{"formula": "La2Pd2SnAs (lanthanum palladium tin arsenide)", "sg": "P-6m2, #187", "xc": "r2SCAN", "formation energy [eV/atom]": -1.16}
{"formula": "ZnCdMg2SeS3", "sg": "Cm, #8", "xc": "r2SCAN", "formation energy [eV/atom]": -1.24}